First-principles data

## corundum (aluminium oxide), vacancy–Si defect pair (V$_{Al}$–Si$_{Al}$), charge 0, spin 1, about C1 symmetry, nucleus: Al with 6 O at 1.80 to 2.07 Å, 1.94 Å from the atom with the most spin, mean of 2 alike
PBEsol on HSE06 geometries results
quadrupole coupling constant C$_{Q}$(²⁷Al): 1.76 MHz
atomic spin population (Voronoi partitioning): -0.004 electrons